First-principles data

formula; case; theory; remark; ΔE_ads relative to the clean surface (positive = weaker adsorption) [eV]
MoO2I2 adsorbed on I-precovered Mo(321) with 5.4 I atoms per nm²; supercell area of 1.11 nm²; r²SCAN+rVV10//rev-vdW-DF2; "the same calculation in rev-vdW-DF2 missed its lab check on clean surfaces; the layer rearranges into a higher form than its reference, and a lower one may exist; it may split as it lands"; 3.19